Computed values

| Crystal | Symmetry | Case | lab value | Method | Formation energy [eV per atom] |
|---|---|---|---|---|---|
| RbKBr2 | R-3m | - | - | r2SCAN+rVV10 | -2.0 |
| monoclinic Na2NiFeO4 | P2/m, monoclinic | - | - | r2SCAN+U | -1.6 |
| tetragonal Li3TiCl6 | P4/nmm, tetragonal | - | - | r2SCAN | -1.9 |
| LiBO2 | P21/c | no spin | LiBO2 (P21/c): formation enthalpy -1032.2 kJ/mol (298.15 K) | r2SCAN | -2.5 |
| hexagonal Mn3V2WO9 | P63cm, hexagonal | - | - | r2SCAN | -2.3 |
| tetragonal NaBaH3 | I4/mcm, tetragonal | - | - | r2SCAN | -0.5 |
| Nd2GeS | I41/amd | - | - | r2SCAN+rVV10 | -1.7 |
| orthorhombic ordered Cs0.75Na0.25Sn | Cmcm, orthorhombic | - | - | PBE | -0.3 |